First-principles data

* O_i in a-In-Ga-Zn-O (In:Ga:Zn = 2:3:1), site hosting a peroxo group at defect charge 0, one O neighboring Ga at 2.09 Å and In at 2.26 and 2.42 Å, its partner In at 2.18 and 2.28 Å, Fermi level at the bottom of the conduction band, with respect to 1/2 O2: r2SCAN meta-GGA (remark: a learned potential made the glass; not checked against measurements, and a related check on crystals missed; one site in one model; includes a lasting rearrangement of the glass) energy of formation for charge state -2 -1.36 eV